{"compound": "freestanding (111)-oriented ZrO2 thin film 6 cation layers thick, cut from the ferroelectric orthorhombic Pca2_1 phase", "system": "polar axis along c, 1×2 supercell (92 Å²) with 2 OH⁻ adsorbed on the positive surface and 2 H⁺ on the negative surface, 2 La substituting for Zr and 1 oxygen vacancy, dopants in the outermost cation layer of the positive polar surface", "method": "PBEsol on r2SCAN+rVV10 geometries", "remark": "the same calculation in r2SCAN+rVV10 missed its lab check", "segregation energy from the film's middle (negative if favorable) [eV per La]": -1.927}